DFT results

ordered Sc0.6In0.4N (I4/mmm, no. 139), +2.25% uniaxial strain parallel to [001] / r2SCAN / mean electron effective mass: 0.34 m_e